Simulation summary

crystal & symmetry & method & g(EF) [per eV per atom] \\
\hline
CuPtCrO6 & C2/c & r2SCAN+U & 0.44 \\
SrMgAl & Imma & r2SCAN & 0.59 \\